Relaxed structures from a DFT study of La at the Σ3 (111)[1-10] symmetric tilt grain boundary in bcc Mo

They can include metastable forms and reference structures, such as a clean host or a free molecule. Learned potentials proposed many of the starting structures, and made any amorphous part.

A slab (1 La and 120 Mo atoms), relaxed in r2SCAN with the first 20 atoms held:
121
Lattice="8.9117 0 0 4.4559 7.7178 0 0 0 39.11" pbc="T T F"
Mo 5.629 3.098 18.113
Mo 10.085 3.098 18.113
Mo 7.857 6.957 18.113
Mo 12.313 6.957 18.113
Mo 1.177 0.522 18.783
Mo 5.633 0.522 18.783
Mo 3.405 4.381 18.783
Mo 7.861 4.381 18.783
Mo 3.335 1.945 20.019
Mo 7.791 1.945 20.019
Mo 5.563 5.804 20.019
Mo 10.019 5.804 20.019
Mo 1.04 0.786 21.205
Mo 5.496 0.786 21.205
Mo 3.268 4.644 21.205
Mo 7.724 4.644 21.205
Mo 5.498 3.351 21.928
Mo 9.954 3.351 21.928
Mo 7.726 7.21 21.928
Mo 12.182 7.21 21.928
Mo 3.404 1.798 6.501
Mo 7.86 1.798 6.501
Mo 5.632 5.657 6.501
Mo 10.088 5.657 6.501
Mo 5.632 3.089 7.222
Mo 10.088 3.089 7.222
Mo 7.86 6.948 7.222
Mo 12.316 6.947 7.222
Mo 1.177 0.514 7.931
Mo 5.632 0.514 7.931
Mo 3.405 4.373 7.931
Mo 7.86 4.373 7.931
Mo 3.405 1.802 8.952
Mo 7.861 1.803 8.952
Mo 5.633 5.662 8.952
Mo 10.089 5.662 8.952
Mo 5.633 3.088 9.841
Mo 10.089 3.088 9.841
Mo 7.861 6.947 9.841
Mo 12.317 6.947 9.841
Mo 1.177 0.518 10.788
Mo 5.633 0.518 10.788
Mo 3.405 4.377 10.788
Mo 7.861 4.377 10.788
Mo 3.405 1.805 11.69
Mo 7.861 1.805 11.69
Mo 5.633 5.664 11.69
Mo 10.089 5.664 11.69
Mo 5.633 3.088 12.614
Mo 10.089 3.088 12.614
Mo 7.861 6.947 12.614
Mo 12.317 6.947 12.614
Mo 1.178 0.515 13.509
Mo 5.634 0.516 13.509
Mo 3.406 4.374 13.509
Mo 7.862 4.374 13.509
Mo 3.406 1.8 14.42
Mo 7.862 1.8 14.42
Mo 5.634 5.659 14.42
Mo 10.09 5.659 14.42
Mo 5.635 3.089 15.32
Mo 10.091 3.089 15.32
Mo 7.863 6.948 15.32
Mo 12.319 6.947 15.32
Mo 1.175 0.523 16.22
Mo 5.631 0.523 16.22
Mo 3.403 4.382 16.22
Mo 7.859 4.382 16.22
Mo 3.407 1.801 17.154
Mo 7.863 1.801 17.153
Mo 5.635 5.66 17.153
Mo 10.09 5.66 17.153
Mo 3.266 2.073 22.867
Mo 7.722 2.073 22.869
Mo 5.494 5.932 22.869
Mo 9.95 5.932 22.869
Mo 1.04 0.781 23.794
Mo 5.499 0.781 23.794
Mo 3.27 4.643 23.794
Mo 7.726 4.641 23.796
Mo 5.492 3.359 24.69
Mo 9.951 3.359 24.69
Mo 7.722 7.22 24.69
Mo 12.177 7.219 24.692
Mo 3.266 2.071 25.58
Mo 7.722 2.074 25.586
Mo 5.496 5.928 25.585
Mo 9.948 5.928 25.585
Mo 1.04 0.785 26.51
Mo 5.494 0.785 26.51
Mo 3.267 4.642 26.51
Mo 7.723 4.643 26.497
Mo 5.491 3.355 27.413
Mo 9.955 3.355 27.413
Mo 7.723 7.221 27.411
Mo 12.179 7.217 27.404
Mo 3.267 2.071 28.34
Mo 7.723 2.074 28.329
Mo 5.495 5.931 28.328
Mo 9.95 5.931 28.328
Mo 1.022 0.773 29.243
Mo 5.511 0.773 29.243
Mo 7.723 4.643 29.236
Mo 3.267 4.662 29.244
Mo 9.963 3.35 30.167
Mo 5.483 3.35 30.167
Mo 7.723 7.23 30.166
Mo 12.179 7.215 30.174
Mo 3.267 2.068 31.071
Mo 7.723 2.057 31.128
Mo 5.486 5.931 31.128
Mo 9.96 5.931 31.128
Mo 1.037 0.782 31.927
Mo 5.497 0.782 31.927
Mo 3.267 4.644 31.929
Mo 7.723 4.645 31.86
Mo 5.556 3.387 32.65
Mo 9.89 3.387 32.65
Mo 7.723 7.144 32.652
Mo 12.179 7.212 32.665
La 3.267 2.062 34.144

A slab (1 La and 119 Mo atoms), relaxed in r2SCAN with the first 20 atoms held:
120
Lattice="8.9117 0 0 4.4559 7.7178 0 0 0 39.11" pbc="T T F"
Mo 5.629 3.098 18.113
Mo 10.085 3.098 18.113
Mo 7.857 6.957 18.113
Mo 12.313 6.957 18.113
Mo 1.177 0.522 18.783
Mo 5.633 0.522 18.783
Mo 3.405 4.381 18.783
Mo 7.861 4.381 18.783
Mo 3.335 1.945 20.019
Mo 7.791 1.945 20.019
Mo 5.563 5.804 20.019
Mo 10.019 5.804 20.019
Mo 1.04 0.786 21.205
Mo 5.496 0.786 21.205
Mo 3.268 4.644 21.205
Mo 7.724 4.644 21.205
Mo 5.498 3.351 21.928
Mo 9.954 3.351 21.928
Mo 7.726 7.21 21.928
Mo 12.182 7.21 21.928
Mo 3.405 1.799 6.502
Mo 7.861 1.799 6.502
Mo 5.633 5.658 6.501
Mo 10.089 5.658 6.501
Mo 5.633 3.09 7.222
Mo 10.089 3.09 7.222
Mo 7.861 6.949 7.222
Mo 12.317 6.949 7.222
Mo 1.177 0.516 7.932
Mo 5.633 0.516 7.932
Mo 3.405 4.375 7.932
Mo 7.861 4.375 7.932
Mo 3.405 1.804 8.953
Mo 7.861 1.804 8.953
Mo 5.633 5.663 8.953
Mo 10.089 5.663 8.953
Mo 5.633 3.089 9.841
Mo 10.089 3.089 9.841
Mo 7.861 6.948 9.841
Mo 12.317 6.948 9.841
Mo 1.178 0.519 10.789
Mo 5.633 0.519 10.789
Mo 3.405 4.377 10.788
Mo 7.861 4.377 10.789
Mo 3.406 1.805 11.69
Mo 7.861 1.805 11.69
Mo 5.634 5.664 11.69
Mo 10.089 5.664 11.69
Mo 5.634 3.089 12.614
Mo 10.09 3.089 12.614
Mo 7.862 6.948 12.614
Mo 12.318 6.948 12.614
Mo 1.178 0.516 13.509
Mo 5.634 0.516 13.51
Mo 3.406 4.375 13.509
Mo 7.862 4.375 13.51
Mo 3.406 1.801 14.42
Mo 7.863 1.801 14.42
Mo 5.635 5.66 14.42
Mo 10.09 5.66 14.42
Mo 5.635 3.089 15.32
Mo 10.091 3.089 15.32
Mo 7.863 6.948 15.32
Mo 12.319 6.948 15.32
Mo 1.175 0.524 16.221
Mo 5.631 0.524 16.22
Mo 3.404 4.383 16.221
Mo 7.86 4.383 16.221
Mo 3.407 1.801 17.155
Mo 7.862 1.801 17.155
Mo 5.635 5.66 17.154
Mo 10.091 5.66 17.155
Mo 3.265 2.074 22.862
Mo 7.722 2.074 22.862
Mo 5.494 5.933 22.862
Mo 9.949 5.934 22.87
Mo 1.042 0.781 23.794
Mo 5.497 0.778 23.795
Mo 3.267 4.643 23.796
Mo 7.729 4.643 23.795
Mo 5.494 3.359 24.678
Mo 9.95 3.353 24.69
Mo 7.716 7.222 24.692
Mo 12.184 7.222 24.692
Mo 3.267 2.071 25.586
Mo 7.722 2.071 25.586
Mo 5.494 5.929 25.586
Mo 9.95 5.929 25.596
Mo 1.039 0.784 26.529
Mo 5.495 0.784 26.495
Mo 3.267 4.643 26.495
Mo 7.723 4.643 26.495
Mo 5.496 3.357 27.41
Mo 9.951 3.356 27.413
Mo 7.722 7.217 27.414
Mo 12.181 7.217 27.413
Mo 3.264 2.07 28.326
Mo 7.726 2.07 28.327
Mo 5.495 5.933 28.326
Mo 9.951 5.93 28.34
Mo 5.495 0.768 29.22
Mo 7.737 4.65 29.22
Mo 3.253 4.65 29.22
Mo 1.04 0.783 29.257
Mo 5.495 3.357 30.116
Mo 9.951 3.298 30.192
Mo 7.675 7.244 30.192
Mo 12.227 7.244 30.192
Mo 3.282 2.077 31.078
Mo 7.708 2.076 31.078
Mo 5.495 5.911 31.076
Mo 9.95 5.928 31.245
Mo 5.495 0.926 31.833
Mo 3.388 4.57 31.831
Mo 7.6 4.57 31.831
La 1.039 0.783 32.736
Mo 5.495 3.355 32.723
Mo 9.951 3.869 32.661
Mo 8.165 6.957 32.662
Mo 11.737 6.958 32.661

A slab (1 La and 119 Mo atoms), relaxed in r2SCAN with the first 20 atoms held:
120
Lattice="8.9117 0 0 4.4559 7.7178 0 0 0 39.11" pbc="T T F"
Mo 5.629 3.098 18.113
Mo 10.085 3.098 18.113
Mo 7.857 6.957 18.113
Mo 12.313 6.957 18.113
Mo 1.177 0.522 18.783
Mo 5.633 0.522 18.783
Mo 3.405 4.381 18.783
Mo 7.861 4.381 18.783
Mo 3.335 1.945 20.019
Mo 7.791 1.945 20.019
Mo 5.563 5.804 20.019
Mo 10.019 5.804 20.019
Mo 1.04 0.786 21.205
Mo 5.496 0.786 21.205
Mo 3.268 4.644 21.205
Mo 7.724 4.644 21.205
Mo 5.498 3.351 21.928
Mo 9.954 3.351 21.928
Mo 7.726 7.21 21.928
Mo 12.182 7.21 21.928
La 1.187 0.505 4.973
Mo 3.476 1.829 6.467
Mo 7.81 1.829 6.466
Mo 5.643 5.586 6.466
Mo 10.099 5.654 6.453
Mo 10.099 3.086 7.187
Mo 7.873 6.941 7.19
Mo 12.325 6.941 7.189
Mo 5.643 3.086 7.253
Mo 1.187 0.51 8.042
Mo 5.643 0.499 7.979
Mo 3.405 4.372 7.98
Mo 7.881 4.372 7.98
Mo 3.404 1.791 8.948
Mo 7.883 1.791 8.948
Mo 5.643 5.67 8.949
Mo 10.099 5.657 8.942
Mo 5.643 3.084 9.876
Mo 10.098 3.103 9.87
Mo 7.887 6.932 9.87
Mo 12.31 6.932 9.87
Mo 1.186 0.512 10.78
Mo 5.642 0.515 10.79
Mo 3.415 4.371 10.79
Mo 7.869 4.371 10.79
Mo 3.41 1.798 11.697
Mo 7.873 1.798 11.697
Mo 5.641 5.662 11.699
Mo 10.097 5.659 11.706
Mo 5.641 3.084 12.618
Mo 10.097 3.084 12.605
Mo 7.869 6.943 12.605
Mo 12.325 6.943 12.605
Mo 1.184 0.512 13.522
Mo 5.64 0.513 13.519
Mo 3.414 4.369 13.52
Mo 7.867 4.369 13.52
Mo 3.41 1.796 14.422
Mo 7.87 1.796 14.422
Mo 5.64 5.657 14.422
Mo 10.096 5.656 14.423
Mo 5.639 3.086 15.332
Mo 10.095 3.087 15.335
Mo 7.867 6.945 15.335
Mo 12.322 6.945 15.335
Mo 1.179 0.521 16.223
Mo 5.635 0.523 16.221
Mo 3.409 4.38 16.221
Mo 7.861 4.38 16.221
Mo 3.409 1.8 17.162
Mo 7.864 1.8 17.162
Mo 5.636 5.659 17.162
Mo 10.092 5.659 17.164
Mo 3.266 2.074 22.867
Mo 7.721 2.074 22.867
Mo 5.494 5.931 22.867
Mo 9.95 5.932 22.868
Mo 1.042 0.78 23.794
Mo 5.498 0.783 23.8
Mo 3.272 4.64 23.801
Mo 7.724 4.64 23.801
Mo 5.494 3.359 24.688
Mo 9.95 3.353 24.689
Mo 7.717 7.221 24.69
Mo 12.183 7.221 24.69
Mo 3.264 2.07 25.593
Mo 7.725 2.069 25.593
Mo 5.494 5.932 25.593
Mo 9.95 5.929 25.579
Mo 1.039 0.784 26.532
Mo 5.495 0.783 26.496
Mo 3.267 4.642 26.496
Mo 7.723 4.642 26.496
Mo 5.496 3.357 27.413
Mo 9.951 3.37 27.401
Mo 7.736 7.209 27.401
Mo 12.167 7.209 27.401
Mo 3.261 2.068 28.333
Mo 7.729 2.068 28.333
Mo 5.495 5.936 28.332
Mo 9.951 5.93 28.328
Mo 1.039 0.781 29.25
Mo 5.495 0.791 29.269
Mo 3.274 4.637 29.269
Mo 7.716 4.637 29.269
Mo 9.951 3.35 30.109
Mo 5.495 3.355 30.144
Mo 7.717 7.216 30.109
Mo 12.185 7.216 30.109
Mo 3.253 2.057 31.197
Mo 7.737 2.057 31.197
Mo 5.496 5.942 31.196
Mo 9.951 5.924 31.194
Mo 5.495 0.75 31.891
Mo 3.242 4.654 31.891
Mo 7.749 4.654 31.891
Mo 9.952 3.147 32.474
Mo 7.546 7.31 32.475
Mo 12.357 7.31 32.475
Mo 5.495 3.348 32.563
